Calculated properties

[r2SCAN] monoclinic Fe2GeSi [P21], at 4.5 GPa: density of states within about 0.2 eV of the Fermi level = 0.738 states/eV per atom, spin polarisation near the Fermi level = -59.18 %, largest spin moment on one atom = 1.420 μB